formula  space group  system  theory  E_strain [meV/atom]  avg. in-plane stress (+ = tension) [GPa]
SrSnO₃ (strontium stannate)  Imma  -3% biaxial strain in the (001) plane  PET-OMat-S (machine-learned potential)  21.11  -8.615